Calculated properties

1. RuO4 adsorbed on the clean Cu2O(111) surface, non-dissociative adsorption, θ = 0.81 nm⁻²: r2SCAN+rVV10 (remark: partly dissociated, with a bond stretched by over 18%; a bond of the surface opens) substrate deformation energy E_def,sub 4.09 eV, adsorbate contribution to the deformation energy 4.66 eV, ΔE_int of the deformed adsorbate and slab -11.30 eV, change in nonlocal dispersion energy on adsorption -0.51 eV, adsorption-induced change in zero-point energy 0.00 eV, highest adsorbate harmonic frequency 699 cm⁻¹